Simulation summary

DFT (r2SCAN) predicts that an In atom (bonded to 5 O; 2.87 Å from the defect) at an O vacancy (charge 0; the missing O was bonded to 2 In and 2 Ga; nearest metals In at 2.0 Å, Ga at 2.0 Å, Ga at 2.4 Å, In at 2.9 Å and In at 3.4 Å) in amorphous In-Ga mixed oxide with a molar In-to-Ga ratio of 1:1 (remark: such values missed their lab check, which had only other elements; a learned potential made the glass; the sign means little, as η is near 1) has a nuclear quadrupole interaction constant C_Q(¹¹⁵In) of 222 MHz and an electric field gradient asymmetry parameter of 0.95. DFT (r2SCAN) gives the 14 non-hydroxyl O atoms (those within 4 Å of the defect) at interstitial H (charge -1; as a hydroxyl; nearest metals Ga at 2.4 Å, Zn at 2.5 Å, Zn at 2.5 Å, Ga at 2.8 Å and Ga at 3.0 Å) in amorphous Ga-Zn mixed oxide with a molar Ga-to-Zn ratio of 1:1 (remark: not checked against measurements; a learned potential made the glass; metals trap two of the electrons; without the cell's charged background, about 0.2 eV higher per unit of positive charge) an average defect-induced change in the initial-state O 1s binding energy of the same atoms of -0.03 eV. r2SCAN on HSE06 geometries gives the W_{Hf}–Al_{Hf} pair in ordered Hf₀.₅Zr₀.₅O₂ (space group Pc) (polar orthorhombic phase, Hf and Zr in alternate (001) planes, charge -2, spin 3/2, about C1 symmetry, nucleus: Zr with 7 O at 2.05 to 2.29 Å, 3.42 Å from the atom with the most spin) (remark: hardly checked against measurements for such a metal; the isotropic part is numerically unsure by about 3 MHz; the isotropic part lacks core polarization; in a test radical the isotropic part was over 25% off the all-electron value) an a_iso(⁹¹Zr) of -3.21 MHz. r2SCAN+rVV10 predicts that the etch step (*O)SiF3 + Cl2(g) → *OCl + SiClF3(g) (Cl2 breaking the last Si-O back bond; once the site has reacted with 1 HF) on a-SiO₂ (4.1 OH/nm²) (initial d(Si-F) = 1.56, 1.57, 1.58 Å and d(Si-O) = 1.59 Å at the reacting Si, 1.59 Å bond broken, cell area 1.45 nm²) (remark: one patch of a glass that a learned potential made; one site of one small amorphous model; the surface is metastable, as it has a lower form; so low a frequency is only rough) has a lower bound on the imaginary frequency of the transition state of 144 cm-1. HSE06 + one-dimensional multiphonon theory gives the Hᵢ–N_{O} pair in B4 zinc(II) oxide (N↑ − N↓ equivalent to 1 μB at q = +3 and 0 μB at q = +2) (remark: one charge is never the lowest (negative U); the pair isn't bound at some charges; the repulsion is overstated; such values missed their lab check badly, and real capture can be far faster) a direct multiphonon hole capture cross-section at 300 K, charge state +2 of 8.2e-23 cm², a direct multiphonon hole capture cross-section at 450 K, charge state +2 of 2.4e-21 cm², a Cp (300 K, direct multiphonon capture, defect charge q = +2 before capture) of 7.4e-16 cm³/s and a local Arrhenius activation energy of the cross-section for capturing a hole at charge +2, near 300 K of 0.24 eV. DFT-PBEsol predicts that HfO₂ in the centrosymmetric orthorhombic Pbcn structure with aluminum and yttrium substituting for 3.12% and 3.12% of the cations, respectively, and charge-balancing vacancies at 1.56% of the oxygen positions (stress-free, Hf₃₀AlYO₆₃ SQS supercell, one configuration) (remark: not checked against measurements) has an energy relative to the polar orthorhombic Pca2_1 phase of 59.8 meV per formula unit. HISS predicts that interstitial-type O defect near the boundary of non-crystalline La₂O₃ on non-crystalline SiO₂ (2.0 Å into the amorphous SiO2 from interface 1, bonded to 1 La + 1 O + 1 Si at charge 0, bonded to 2 Si at charge -2) (remark: one site in one model; a metastable level in HSE06; includes a wider rearrangement of the stack; the defect moves or rebonds away from this site; its depth differs with its charge; the same calculation in HSE06 missed its lab check) has a thermodynamic charge-state transition energy (-1/-2) measured from the valence band top of amorphous La₂O₃ of 0.34 eV. DD-PBE0 on HSE06 geometries gives a Cr_{Al} center in wurtzite aluminium nitride (q = -2, S = 5/2, approximately C_3v symmetry) a total spin population on the Al atoms of 0.37 electrons, a total spin population on the Cr atoms of 4.21 electrons and a total spin population on the N atoms of 0.43 electrons.